Q: What does PBE+D3(BJ) give for BiSbSeTe2 [Pm]?
A: The volume per atom is 30.9 Å^3/atom.

Q: What does GGA-PBE give for Nb2CN [Imma]?
A: The volume per atom is 11.1 Å^3/atom.